compound; symmetry; functional; result
TiCrO4; #14; HSE06 hybrid DFT; magnitude of the largest Cr magnetic moment within atomic spheres 1.76 μB
Ni4ZrHf2As4; #6; r2SCAN meta-GGA; worst-axis ρ0λ 176 ×10⁻¹⁶ Ω m²